Computed values

Formula & Symmetry & Case & Theory & Remark & Result \\
\hline
4H-CSi & P6$_3$mc & W substitutional on Si (W$_{Si}$), 4H polytype, charge +1, spin 1/2, on the quasi-cubic site of Si, about Cs symmetry, nucleus: Si with 4 C at 1.87 to 1.90 Å, 3.14 Å from the atom with the most spin, mean of 2 alike & r2SCAN on HSE06 geometries & - & N↑ − N↓ in the atom's Voronoi cell 0.009 electrons \\
initially bare Cu(111), after adsorbing 27.3 H per nm² & - & reaction 1/2 H2(g) → H(surface), 0.66 nm² cell & r2SCAN+rVV10 & this method missed its lab check; a rebuilt layer, which a real surface needn't reach & mean energy of reaction for building up this coverage from zero -0.03 eV; average ΔE of reaction over the coverage range from 18.2 per nm² to the present coverage 0.38 eV \\
dried amorphous SiO2, with strained, exposed Si and 1.4 free OH per nm² & - & O atom (bonded to C, and to Si of the surface) of intact adsorbed MeCHO, coverage 0.69 per nm² & PBEsol ΔSCF on r2SCAN+rVV10 geometries & its lab check passed, but had no case like this; one small patch, and a learned potential made the glass; the surface is metastable, as it has a lower form; at best metastable, as a reacted form is lower; less sure, as electrons probably drifted into a level that the hole pulls down & O 1s binding energy (referenced to the vacuum level of the adsorbate-free surface, calibrated to one measured line) 540.64 eV; O 1s binding energy shift relative to the substrate peak 2.46 eV \\
the aqueous cleavage of the Si-N bond of Si(NH2)2(OH)-NHSiH3 (a cluster model of silicon nitride) by acid hydrolysis with H3O⁺ & - & no further explicit waters, etchant at 1 mol/L, an alternative to the lowest path found, associative path & LC-ωPBE-D3(BJ)/SMD//B3LYP-D4 & this method missed its lab check; with so few waters the separated reactants lie too high, so the etchant seems too reactive; ωB97M-V's Si-N barriers are far below those from measured etch rates & Gibbs free energy barrier at 25 °C (largest rise from the reactants or any preceding minimum) 127.6 kJ/mol \\
OH-terminated amorphous Ta$_2$O$_5$ (4.7 OH nm⁻²) & - & reaction [C4H9S]* + HfCl4 → Cl* + [C4H9S]HfCl3 at a full inhibitor layer of butanethiol (bound by BuSH + OH* → C4H9S* + H2O; 3.1 per nm²), surface cell area 1.27 nm² & optB88-vdW//r2SCAN+rVV10 & not checked against measurements; a lower path may exist; from a constrained structure, not a true saddle; one patch of a glass that a learned potential made; the products lie above the transition state; the slab has a lower form; the top may be a constrained point on the way into the layer & transition-state energy relative to the separated reactants -0.45 eV \\
bare TiN(100) & - & reaction Ru(dmbd)(CO)3 → Ru(CO)3* + dmbd* (Ru(dmbd)(CO)3 = tricarbonyl(2,3-dimethylbutadiene)ruthenium) at a full inhibitor layer of aniline (bound by aniline → C6H6N* + ½ H2; 4.5 per nm²), 1.78 nm² cell, gas at 10 Pa & transition-state theory on optB88-vdW//r2SCAN+rVV10 & not checked against measurements; from a constrained structure, not a true saddle; its electronic state is in doubt; the inhibitors move aside, over an unknown barrier; with estimated vibrations & lg(k/s⁻¹) for the reaction starting from the adsorbed state, 250 °C -46.1 \\
Fe on Mo's site in free-standing monolayer 2H-MoTe2 & - & - & r2SCAN+rVV10 & a lower bound, as the guest's own compounds aren't counted; not checked against measurements & defect formation energy in the neutral charge state, Mo-rich limit, bulk bcc Fe as the Fe reservoir 1.92 eV; defect formation energy in the neutral charge state, Te-rich limit, bulk bcc Fe as the Fe reservoir 1.26 eV \\
the gas-phase dissociative electron attachment e⁻ + GaMe2(OH2) → GaMe(OH2) + CH3⁻ & - & - & ωB97M-V//ωB97X-D3(BJ) & not checked against measurements & thermodynamic threshold (T = 0 K) 1.41 eV \\
gas-phase dissociation Mo(CO)(CNMe)⁺ → Mo(CO)⁺ + CNMe & - & CNMe: methyl isocyanide & ωB97M-V//ωB97X-D3(BJ) & not checked against measurements; unsure, as CCSD(T) disagrees & dissociation energy at 0 K 2.30 eV \\
Ru(0001) (clean surface) & - & reaction [C7H5O]* + HfCl4 → Cl* + [C7H5O]HfCl3* at a full inhibitor layer of benzaldehyde (bound by benzaldehyde → C7H5O* + ½ H2; 2.5 per nm²), surface cell area 1.57 nm² & r2SCAN+rVV10 & not checked against measurements; an unconfirmed saddle & transition-state energy relative to the separated reactants -0.25 eV; activation barrier relative to the adsorbed state 1.06 eV \\
a single Cu adatom on bare MgO(100) & - & - & transition-state theory on r2SCAN+rVV10 & this method missed its lab check on barriers & hop frequency per pathway in the easiest direction at 25 °C 310 s⁻¹; hop frequency per pathway in the easiest direction at 100 °C 29000 s⁻¹; hop frequency per pathway in the easiest direction at 250 °C 4.9e+06 s⁻¹; hop frequency per pathway in the easiest direction at 400 °C 8.5e+07 s⁻¹ \\
gas-phase dissociative ionization e⁻ + Al(iPr)Cl → Al(iPr) + Cl⁺ + 2 e⁻ & - & - & B2GP-PLYP-D3(BJ)//ωB97X-D3(BJ) & not checked against measurements & thermodynamic threshold (T = 0 K) 16.58 eV \\
NTa & P-6m2 & free-standing 0.57 nm diameter [10-10] nanowire, 12 atoms/cell, cell formula Ta$_6$N$_6$ & r2SCAN meta-GGA & this method missed its lab check on elements' work functions; magnetic here, unlike the bulk, perhaps spuriously; not relaxed again in its lowest spin state; counted from a Fermi level inside its gap & workfunction ϕ 3.57 eV \\
amorphous In-Ga-Zn-O (In:Ga:Zn = 4:2:3) & - & O atom (neighbours Ga at 1.79 Å (which has 4 O), Zn at 2.03 Å (4 O), In at 2.06 Å (5 O); 2.32 Å from the defect) at an O vacancy (charge +2; the missing O was bonded to 2 In, 1 Ga and 1 Zn; nearest metals Ga at 2.1 Å, In at 2.4 Å, In at 2.5 Å, Zn at 2.7 Å and In at 3.0 Å) & HSE06 on r2SCAN geometries & such values missed their lab check; a learned potential made the glass & ¹⁷O quadrupole coupling C_Q (eQV_zz/h) 6.05 MHz; η$_Q$ 0.72 \\
dissociative electron capture by gaseous OsO$_3$F$_2$ to give OsO$_3$F + F⁻ & - & - & B2GP-PLYP-D3(BJ)//ωB97X-D3(BJ) & not checked against measurements & thermodynamic threshold (T = 0 K) 0.19 eV \\
Si$_2$Zr & Cmcm & interstitial H (H$_{i}$) diffusion, along [010], the slowest diffusion direction, tunneling neglected & RPBE + harmonic transition-state theory on rescaled r2SCAN geometries and vibrations & not checked against measurements; most of the impurity would be trapped at vacancies, so a measured diffusivity would be lower & log10 of the diffusion coefficient in m²/s at 100 °C -13.4; log10 of the diffusion coefficient in m²/s at 400 °C -10.0; log10 of the diffusion coefficient in m²/s at 800 °C -8.4; activation energy for diffusion from the Arrhenius slope at 400 °C 0.56 eV; base-10 logarithm of the Arrhenius prefactor for diffusion in m²/s at 400 °C -5.8 \\
GaInO$_4$Zn & P2/m & Ga–vacancy complex (Ga$_{Zn}$–V$_{O}$), cation-ordered structure, O site coordinated by 2 Ga + 2 Zn, average distance 1.99 Å, total magnetic moment 1 μB for q = +2 and 0 μB for q = +1, metastable configuration for q = +2 & r2SCAN meta-GGA & one charge is never the lowest (negative U); the pair isn't bound at some charges; such values missed their lab check & Franck–Condon shift d$_{FC}$ in charge state +2, from the geometry of charge state +1 1.11 eV; HR factor, q = +2, starting at the q = +1 geometry 53; effective mode energy in charge state +2, one-dimensional +2/+1 configuration coordinate 17 meV; Franck–Condon shift d$_{FC}$ in charge state +1, from the geometry of charge state +2 1.00 eV; HR factor, q = +1, starting at the q = +2 geometry 41; effective mode energy in charge state +1, one-dimensional +2/+1 configuration coordinate 20 meV \\
amorphous Si$_3$N$_4$ surface with 4.3 NH$_2$ nm⁻² and 4.3 NH nm⁻² & - & reaction N-H* + HfCp2Cl2 → N-Hf(C5H5)Cl2* + CpH (HfCp2Cl2 = dichlorobis(cyclopentadienyl)hafnium), surface cell area 1.16 nm² & optB88-vdW//r2SCAN+rVV10 & r2SCAN+rVV10 missed its lab check on barriers; a higher saddle may lie on the way; its edge-sharing tetrahedra may be unusually reactive; one patch of a glass that a learned potential made; the slab has a lower form & transition-state energy relative to the separated reactants 0.55 eV \\
the reaction MoO2(NH)* → MoO2N* + H* on Mo/N-terminated β-Mo2N(001) & - & - & r2SCAN+rVV10//rev-vdW-DF2 & this method puts whole depositions too far uphill & surface reaction energy ΔE, each adsorbate in its own cell 0.02 eV \\
reaction AlH2(EtCp)* → AlH2* + (EtCp)* on Al/Ni-terminated NiAl(110) & - & - & harmonic transition-state theory on optB88-vdW//rev-vdW-DF2 & the same calculation in rev-vdW-DF2 missed its lab check on barriers; the saddle has no imaginary mode on a rigid slab; the barrier may be far too high, as the path may not begin at the reactant's lowest pose; DFT didn't follow the whole path; the saddle is mainly another motion than the bond's breaking & log10(k$_f$/s⁻¹) at 200 °C 4.6; log10(k$_f$/s⁻¹) at 300 °C 5.8; log10(k$_f$/s⁻¹) at 400 °C 6.7; 300 °C reverse rate constant per site at unit coverages, log10(k/s⁻¹) 10.5; log10 of the reactive sticking coefficient at 300 °C 0.0 \\
B_Si substitutional defect at the coincidence-site interface of tetragonal-phase MoSi$_2$(110) and Ta-terminated WC-structured TaN(0001) & - & areal solute density 1/0.71 nm⁻², commensurate 4:9 surface cells, θ = 0.1°, ε(TaN) = 2.8%, 2.5% & DFT (PBEsol) & the same calculation in r2SCAN missed its lab check; an idealized interface, with no sites tried inside the TaN; the conductor would break within itself first & Rice-Wang change in cleavage work per impurity atom (negative when embrittling), impurity left on the TaN side of the cleaved interface 0.77 eV \\
clean Ru(0001) vs. SiOCH modelled as methylated a-SiO$_2$ with 2.8 Si-CH$_3$/nm² and 1.4 OH/nm² & - & initial uptake of tricarbonyl(trimethylenemethane)ruthenium after the inhibitor C6H6 (100 Pa; a layer with a one-molecule gap in each cell wherever it stays), under 10 Pa of precursor & transition-state theory on r2SCAN+rVV10 (no better than guessing on published processes) & this method missed its lab check on sticking probabilities; first steps on ideal surfaces, not a film's selectivity; one patch of a glass that a learned potential made; the slab may have a lower form; this approach missed its lab check on selectivity; uptake on Ru(0001) may be too high; uptake on SiOCH may be too low & log10 of the Ru(0001)/SiOCH uptake rate ratio at 150 °C 11.0 \\
gas-phase reaction Si(CH3)2(N(CH3)2)2 + cyclo[NHSiH2NHSiH2] → Si(CH3)2(N(CH3)2)(NHSiH2NHSiH2N(CH3)2) & - & second reactant: a molecular model of a silazane ring of two Si; surface modeled: silicon nitride & ωB97X-D3(BJ) & a structure keeps a stray imaginary mode & Si–N bond length (reacting bond, second reactant) 1.73 Å; Si-N Mayer BO (reacting bond, reactant 2) 1.05; net atomic charge of the reacting Si in reactant 2 by Hirshfeld partitioning 0.42 e \\
nonpolar o-phase (Pbcn) Hf$_{0.5}$Zr$_{0.5}$O$_2$ (101) film with 12 layers of metal ions and vacuum on both sides & - & indices in the a, b, c = 4.9, 5.7, 5.2 Å setting, Hf/Zr alternating plane by plane, adsorbate-free & r2SCAN+rVV10 & this method missed its lab check & percentage change from bulk in the separation of cation layers 1 and 2 (labelled from the surface whose vacuum level is higher) -51.6 %; percentage change from bulk in the separation of cation layers 2 and 3 (labelled from the surface whose vacuum level is higher) 22.6 %; percentage change from bulk in the separation of cation layers 3 and 4 (labelled from the surface whose vacuum level is higher) -5.7 %; percentage change from bulk in the separation of cation layers 4 and 5 (labelled from the surface whose vacuum level is higher) 3.8 %; percentage change from bulk in the separation of cation layers 5 and 6 (labelled from the surface whose vacuum level is higher) -3.3 %; percentage change from bulk in the separation of cation layers 6 and 7 (labelled from the surface whose vacuum level is higher) 2.8 % \\
hydrogen interstitial defect in a-Ga-Zn-O, Ga/Zn = 5/1 & - & sample #7, 174 atoms & DD-PBE0 + transition-state theory with r2SCAN prefactors & a learned potential made the glass; the activation energy is too high, to judge by measurements & lg(D / cm² s⁻¹) at 100 °C, Fermi level at E$_C$, with trapping at charge -1 -27.7; lg(D / cm² s⁻¹) at 200 °C, Fermi level at E$_C$, with trapping at charge -1 -22.1; lg(D / cm² s⁻¹) at 300 °C, Fermi level at E$_C$, with trapping at charge -1 -18.5; lg(D / cm² s⁻¹) at 400 °C, Fermi level at E$_C$, with trapping at charge -1 -15.9 \\
gas-phase reaction SeMe(nPr) → SeMe + nPr & - & - & ωB97M-V//PBE0-D3(BJ) & - & bond dissociation enthalpy at 298 K 252.8 kJ/mol; ΔG$_{rxn}$ at 298 K and 1 bar 201 kJ/mol; ΔG$_{rxn}$ at 500 K and 1 bar 165 kJ/mol; ΔG$_{rxn}$ at 700 K and 1 bar 128 kJ/mol \\
splitting of surface-bound Rh(CH$_3$NC(CH$_3$)NCH$_2$)(CO)$_2$ into surface-bound Rh(CO)$_2$ and CH$_3$NC(CH$_3$)NCH$_2$ on rhodium(111) & - & - & rev-vdW-DF2 & - & rhodium-nitrogen distance in the activated complex (bond being broken) 3.46 Å; imaginary frequency of the transition state (magnitude, rigid slab) 39 1/cm; q$_{ads}$(TS), net Bader charge -0.56 e; ZPVE correction to the forward barrier height 0.02 eV \\
the reaction cyclo[CCCH2CH2CCHCH2CH]* + O* → cyclo[CCCH2CH2CCCH2CH]* + OH* on Ir(111) & - & - & harmonic transition-state theory on RPBE//rev-vdW-DF2 & - & 200 °C forward rate constant per site at unit coverages, log10(k/s⁻¹) -0.5; 300 °C forward rate constant per site at unit coverages, log10(k/s⁻¹) 2.0; 400 °C forward rate constant per site at unit coverages, log10(k/s⁻¹) 3.8; 300 °C reverse rate constant per site at unit coverages, log10(k/s⁻¹) 3.1 \\
lanthanum-doped wurtzite Al$_{0.75}$Sc$_{0.25}$N (16.7% of cation sites) & - & (0001) film, +1% biaxial strain, Al$_{28}$Sc$_{12}$La$_8$N$_{48}$ SQS cell, homogeneous polarization switching via the h-BN-like structure & r2SCAN meta-GGA & not checked against measurements & polarization switching barrier 265.5 meV per formula unit; energy difference between the reversed and initial states at fixed dopant positions -6.8 meV per formula unit; P$_s$ along c (ΔP/2) 98.7 μC/cm² \\
hydroxylated monoclinic HfO$_2$(001) surface (7.6 bridging OH/nm²) & - & surface O atom (bonded to 3 Hf; 1.7 Å below the surface's top heavy atom; one of 4 alike) & r2SCAN+rVV10 & - & length of the shortest oxygen–hafnium bond 2.05 Å; maximum O–Hf bond length 2.22 Å \\
gaseous VH4 & - & name: vanadium tetrahydride & binary-encounter-Bethe (BEB) theory on Hartree-Fock orbitals with an ωB97M-V threshold & not checked against measurements; Hartree-Fock's electronic state may differ from DFT's & maximum total EI cross section 5.46 Å²; incident electron energy at maximum ionization cross section 69 eV \\
aqueous-phase [WOF(OH)$_2$(H$_2$O)$_2$] & - & spin doublet, distorted octahedral coordination & ωB97M-V/SMD//B3LYP-D4 with no outer waters & - & W–F Wiberg bond index 0.54; WBI(W–O$_{oxo}$) 1.77; smallest Wiberg bond order among the W–OH bonds 0.72; largest W–hydroxide Wiberg bond order 0.79; minimum W–water Wiberg bond order 0.20; highest Wiberg bond index (WBI) between W and a coordinated water molecule 0.32 \\